With harmonic transition-state theory on r²SCAN+rVV10//rev-vdW-DF2, we obtain for H loss from SiH2Cl2* to give SiHCl2* and H* on the Si-terminated (110) facet of Mo3Si already carrying 8.9 Cl adatoms per nm² (periodic surface cell of 1.35 square nanometres) (remark: the same calculation in rev-vdW-DF2 missed its lab check on clean surfaces' barriers; it may split as it lands; the barrier may be too low, as DFT didn't follow the whole path) a base-10 logarithm of the forward reaction rate constant in s⁻¹ at 200 °C of -10.6, a base-10 logarithm of the forward reaction rate constant in s⁻¹ at 300 °C of -6.9 and a base-10 logarithm of the forward reaction rate constant in s⁻¹ at 400 °C of -4.3.
Calculations on the reaction IrCp(CO)2* → Ir(CO)2* + (Cp)* on Ir(111) precovered with 3.7 NH per nm² (1.61 nm² cell) with harmonic transition-state theory on RPBE//rev-vdW-DF2 (remark: an adsorbate's ring lies on the surface, and has nearly left its metal; the layer has a lower arrangement that the search missed; the search may have missed a lower arrangement of the layer; may be too fast, as any rise to the separated fragments isn't counted) yield a base-10 logarithm of the forward reaction rate constant in s⁻¹ at 200 °C of 9.3, a base-10 logarithm of the forward reaction rate constant in s⁻¹ at 300 °C of 10.1 and a base-10 logarithm of the forward reaction rate constant in s⁻¹ at 400 °C of 10.7.
Calculations on the reaction Ru(CH2C(CH)CH2)(CO)3* → Ru(CO)3* + CH2C(CH)CH2* on Al/Ru-terminated RuAl(110) with harmonic transition-state theory on optB88-vdW//rev-vdW-DF2 (remark: the same calculation in rev-vdW-DF2 missed its lab check on barriers; a ligand is bound by another atom than usual; the barrier may be far too high, as the path may not begin at the reactant's lowest pose) yield a base-10 logarithm of the forward reaction rate constant in s⁻¹ at 200 °C of 6.0, a base-10 logarithm of the forward reaction rate constant in s⁻¹ at 300 °C of 7.2 and a base-10 logarithm of the forward reaction rate constant in s⁻¹ at 400 °C of 8.1.
With harmonic transition-state theory on rev-vdW-DF2, we obtain for H2O* dissociation to OH* + H* on CH3/Ru(0001) with 6.9 CH3 species/nm² (periodic surface cell of 1.02 square nanometres) (remark: this method missed its lab check on clean surfaces' barriers) a base-10 logarithm of the forward reaction rate constant in s⁻¹ at 200 °C of 8.6, a base-10 logarithm of the forward reaction rate constant in s⁻¹ at 300 °C of 9.3, a base-10 logarithm of the forward reaction rate constant in s⁻¹ at 400 °C of 9.8 and a log10 of the site-normalized backward rate constant in s⁻¹ at unit coverages, 300 °C of 7.4.
Calculations on the reaction Mo(N(CH3)2)2* → Mo(CH3NCH2)(N(CH3)2)* + H* on Si-terminated Mo5Si3(110) with harmonic transition-state theory on r²SCAN+rVV10//rev-vdW-DF2 (remark: the same calculation in rev-vdW-DF2 missed its lab check on barriers) yield a base-10 logarithm of the forward reaction rate constant in s⁻¹ at 200 °C of 7.2, a base-10 logarithm of the forward reaction rate constant in s⁻¹ at 300 °C of 8.2, a base-10 logarithm of the forward reaction rate constant in s⁻¹ at 400 °C of 8.9 and a log10 of the site-normalized backward rate constant in s⁻¹ at unit coverages, 300 °C of 3.1.
Calculations on the reaction Cu(hfac)(vtms)* + H* → Cu(vtms)* + Hhfac* on Cu(111) (Hhfac: hexafluoroacetylacetone (enol), hfac: hexafluoroacetylacetonate, vtms: vinyltrimethylsilane, SiC5H12) with harmonic transition-state theory on RPBE//rev-vdW-DF2 (remark: the saddle is only one stage's, and another may be higher; DFT didn't follow the whole path) yield a log10 of the forward rate coefficient in s⁻¹ per surface site at 200 °C, for unit coverages of the reactants of 5.5, a log10 of the forward rate coefficient in s⁻¹ per surface site at 300 °C, for unit coverages of the reactants of 6.9, a log10 of the forward rate coefficient in s⁻¹ per surface site at 400 °C, for unit coverages of the reactants of 7.9 and a log10 of the site-normalized backward rate constant in s⁻¹ at unit coverages, 300 °C of 4.3.
Calculations on the reaction Rh(cyclo[CH2CH2CHCHCH2CHCHCH])(EtCp)* → Rh(EtCp)* + cyclo[CH2CH2CHCHCH2CHCHCH]* on Rh(100) with harmonic transition-state theory on rev-vdW-DF2 (remark: this method missed its lab check on barriers; a bond is so stretched that an adsorbate may be little more than its pieces; close to its periodic image, so may depend on the cell's size; the barrier may be far too high, as the path may not begin at the reactant's lowest pose; the path may not begin at the reactant's pose; DFT didn't follow the whole path; the saddle is mainly another motion than the bond's breaking) yield a base-10 logarithm of the forward reaction rate constant in s⁻¹ at 200 °C of 5.0, a base-10 logarithm of the forward reaction rate constant in s⁻¹ at 300 °C of 6.2 and a base-10 logarithm of the forward reaction rate constant in s⁻¹ at 400 °C of 7.0.
With harmonic transition-state theory on r²SCAN+rVV10//rev-vdW-DF2, we obtain for the reaction CH3CH(CH3)OH* → CH3CH(CH3)O* + H* on Mo(110) precovered with 1.8 CH2CHCHCH2 per nm² (1.12 nm² cell) (remark: the same calculation in rev-vdW-DF2 missed its lab check on clean surfaces' barriers; the layer has a lower arrangement that the search missed; may be too fast, as any rise to the separated fragments isn't counted) a base-10 logarithm of the forward reaction rate constant in s⁻¹ at 200 °C of 11.2, a base-10 logarithm of the forward reaction rate constant in s⁻¹ at 300 °C of 11.5 and a base-10 logarithm of the forward reaction rate constant in s⁻¹ at 400 °C of 11.8.
Calculations on the surface step Al(CH3)2Cl2* → Al(CH3)Cl2* + CH3* on aluminum/copper-terminated η2-CuAl(001), cell axes b < c < a with harmonic transition-state theory on RPBE//rev-vdW-DF2 yield a base-10 logarithm of the forward reaction rate constant in s⁻¹ at 200 °C of 4.4, a base-10 logarithm of the forward reaction rate constant in s⁻¹ at 300 °C of 5.6, a base-10 logarithm of the forward reaction rate constant in s⁻¹ at 400 °C of 6.4 and a log10 of the site-normalized backward rate constant in s⁻¹ at unit coverages, 300 °C of 1.4.
Calculations on dissociation of adsorbed SiH3CH3 into adsorbed CH3 and SiH3 on the Si-terminated (112) surface of tetragonal MoSi2 carrying 2.4 (CH3)3CN per nm² (periodic surface cell of 1.65 square nanometres) with harmonic transition-state theory on optB88-vdW//rev-vdW-DF2 (remark: the same calculation in rev-vdW-DF2 missed its lab check on clean surfaces' barriers; a structure isn't fully relaxed; the barrier may be too low, as DFT didn't follow the whole path) yield a base-10 logarithm of the forward reaction rate constant in s⁻¹ at 200 °C of -6.7, a base-10 logarithm of the forward reaction rate constant in s⁻¹ at 300 °C of -3.3, a base-10 logarithm of the forward reaction rate constant in s⁻¹ at 400 °C of -0.9, a log10 of the site-normalized backward rate constant in s⁻¹ at unit coverages, 300 °C of -4.5 and a log10(sr) at 300 °C, with sr the reactive sticking coefficient without blocking by the layer of -14.9.
Calculations on the reaction Zr(MeCp)2* → Zr(MeCp)* + (MeCp)* on Al-terminated D023-ZrAl3(110) with harmonic transition-state theory on optB88-vdW//rev-vdW-DF2 (remark: the same calculation in rev-vdW-DF2 missed its lab check on barriers) yield a base-10 logarithm of the forward reaction rate constant in s⁻¹ at 200 °C of 5.2, a base-10 logarithm of the forward reaction rate constant in s⁻¹ at 300 °C of 6.5, a base-10 logarithm of the forward reaction rate constant in s⁻¹ at 400 °C of 7.5 and a log10 of the site-normalized backward rate constant in s⁻¹ at unit coverages, 300 °C of 1.8.
With harmonic transition-state theory on r²SCAN+rVV10//rev-vdW-DF2, we obtain for the reaction Sc(Me-amd)Cp2* → ScCp2* + Me-amd* on Al/Sc-terminated Al3Sc(111) precovered with 6.9 H per nm² (2.03 nm² cell, Me-amd: N,N'-dimethylacetamidinate) (remark: the same calculation in rev-vdW-DF2 missed its lab check on clean surfaces' barriers; the search may have missed a lower arrangement of the layer; only an estimate, as no saddle converged; may be too fast, as any rise to the separated fragments isn't counted; further bonds break past the saddle) a base-10 logarithm of the forward reaction rate constant in s⁻¹ at 200 °C of -2.4, a base-10 logarithm of the forward reaction rate constant in s⁻¹ at 300 °C of -0.1 and a base-10 logarithm of the forward reaction rate constant in s⁻¹ at 400 °C of 1.5.